First-principles data

clean Ru(0001), reaction [C4H9S]* + TiI4 → I* + [C4H9S]TiI3 at a full inhibitor layer of butanethiol (bound by BuSH → C4H9S* + ½ H2; 5.7 per nm²), 1.57 nm² slab cell, gas phase at 10 Pa / transition-state theory on rev-vdW-DF2//r²SCAN+rVV10 (remark: not checked against measurements; a higher saddle may lie on the way; an inhibitor lifts off the surface, over an unknown barrier; from a constrained structure, not a true saddle; includes a rearrangement of the surface; the top may be a constrained point on the way into the layer; with estimated vibrations) / Ea(from adsorbed state, 400 °C) in the Arrhenius rate law: 2.74 eV / lg(k/s⁻¹) for the reaction starting from the adsorbed state, 400 °C: -8.2 / decadic logarithm of the reverse reaction rate constant, k in s⁻¹, at 400 °C: 2.2 / log10 of the reactive uptake coefficient at 400 °C: -21.5
amorphous WO3 with 4.1 OH per nm² (a model of tungsten's native oxide), carrying the product of O-H* + Ru(EtCp)(NC4H4) → O-Ru(EtCp)* + pyrrole, reaction Ru(EtCp)* + H2 → RuH(EtCp)* + H* (with that H on an atom that held the fragment), 1.46 nm² slab cell, gas phase at 10 Pa / transition-state theory on r²SCAN+rVV10 (remark: not checked against measurements; includes a rearrangement of the surface; one patch of a glass that a learned potential made; the reference surface relaxed to a lower form) / Ea(from adsorbed state, 250 °C) in the Arrhenius rate law: 1.31 eV / log10 of the frequency factor for reaction of the adsorbed molecule in s⁻¹ at 250 °C: 13.1 / lg(k/s⁻¹) for the reaction starting from the adsorbed state, 250 °C: 0.4 / log10 of the one-way (forward) rate per site in s⁻¹ at 250 °C, with no reverse reaction: -6.2